DFT results

ZrTiSe3S3 in Pm by LDA => mixing energy relative to ZrTiS6 and ZrTiSe6 in the Pm structure 8.213 meV per atom